1. largely disordered AgZr on amorphous ZrO2 with 4.5 O/nm² between them: r2SCAN with HSE06 band edges (remark: a learned potential made the glass; doubtful) hole Schottky barrier 4.29 eV